Simulation summary

PBEsol on HSE06 geometries gives Mg on In's site next to N on O's site in bixbyite In2O3 [Ia-3] (charge +2, spin 1, on the In site with 6 O at a mean 2.19 Å, about C1 symmetry, nucleus: In with 5 O at 2.10 to 2.18 Å and 1 N at 2.51 Å, 2.51 Å from the atom with the most spin) (remark: the isotropic part lacks core polarization) an isotropic ¹¹⁵In hyperfine coupling a of 29.2 MHz and an axial ¹¹⁵In hyperfine coupling b (A∥ = a + 2b) of 7.19 MHz.